compound  case  functional  remark  result
Si(100)-(2×1):F with one F per dimer atom  etch step (*Si)2(*SiF)SiF + MeOH(g) → (*Si)2(*SiF)Si(OCH3) + HF(g) (MeOH replacing F), 1.18 nm² supercell  r2SCAN+rVV10  -  d(Si–O) of the new bond in the product 1.64 Å
amorphous SiO2 with 4.1 OH/nm²  reaction O-H* + SiMe3Cl → O-SiMe3* + HCl (first ligand exchange), surface cell area 1.45 nm²  r2SCAN+rVV10  one patch of a glass that a learned potential made; the reference surface relaxed to a lower form  d(Si-O) of the new bond, product 1.66 Å
amorphous HfO2 with 6.7 OH/nm²  reaction O-H* + APTES → O-Si(OEt)2(C3H8N)* + EtOH (APTES = (3-aminopropyl)triethoxysilane), 1.19 nm² surface unit cell  r2SCAN+rVV10  one patch of a glass that a learned potential made  d(Si–O) of the new bond in the product 1.59 Å
β-Si3N4(0001) slab capped with 6.0 NH2/nm² and 6.0 NH/nm²  etch step (*N)2(*NH)Si(OH) + HCOOH(g) → (*N)(*NH)Si(OCHO)(OH) + *NH (HCOOH breaking the Si-N back bond (to *N)), 1.50 nm² supercell  r2SCAN+rVV10  -  d(Si–O) of the new bond in the product 1.73 Å; d(N–H) of the new bond in the product 1.01 Å